1. CaPb2 in P63/mmc: r2SCAN electronic density of states near the Fermi level (within about 0.4 eV) 0.377 states/eV per atom, maximum zone-centre phonon frequency ω_max of the modelled cell 170.9 cm-1